DFT results

1. Ge2SeTe, 2D sheet, +2% uniaxial strain in its plane, at right angles to a shortest lattice vector: DFT-LDA CBM depth below vacuum 3.84 eV
2. monoclinic MoO8V3 in C2/m: MS2 net magnetic moment μ 0.42 Bohr magnetons per atom
3. orthorhombic As4Sr3 in Fdd2: DFT (PBEsol) electron effective mass 0.31 m0
4. trigonal MoS3SeW in P3m1: PBE+D3(BJ) ΔH_f -0.88 eV per atom
5. monoclinic Ag6I2STe in C2: DFT (PBE) electron effective mass 0.09 m0
6. Sr2HfTiO6 in I4/m: SevenNet-l3i5 (machine-learned potential) (remark: without LO-TO splitting) maximum zone-center phonon frequency (no LO-TO splitting) 797 1/cm
7. cubic PbTe in Pm-3m, on the lattice of InTe: WC DOS within ~0.2 eV of E_F 0.621 states/eV per atom, average v_F 6.908 10⁵ m/s
8. NaReO4 in I41/a: r2SCAN+rVV10 harmonic mean of the directional hole effective masses 3.047 m0
9. hexagonal-diamond Ge in P6_3/mmc: PBE+D3(BJ) theoretical band gap 0.00 eV
10. trigonal Mo2S7SeSn2 in P3m1: DFT-LDA DOS within ~0.4 eV of E_F 0.207 states/eV per atom
11. RbCdF3 in Pm-3m, -1.5% biaxial strain in the (110) plane: WC theoretical band gap 3.10 eV
12. monoclinic AlAs5Ga6N2 in Cm: PET-OMAD-S (machine-learned potential) bulk modulus K 80 GPa
13. cubic AuMnSi in F-43m: r2SCAN meta-GGA net magnetic moment μ 1.36 Bohr magnetons per atom
14. orthorhombic HfRe2Si2Zr in Amm2: PW91 theoretical band gap 0.00 eV
15. trigonal CdO3Zn2 in P3m1: r2SCAN meta-GGA harmonic mean of the directional hole effective masses 0.483 m0
16. L10 NiPd in P4/mmm: DFT (PBE) lattice constant a 2.712 Å, c-axis length 3.607 Å, mass per unit volume 10.34 g/cm3, mean NN distance 2.632 Å, shortest Pd–X distance (X any atom) 2.632 Å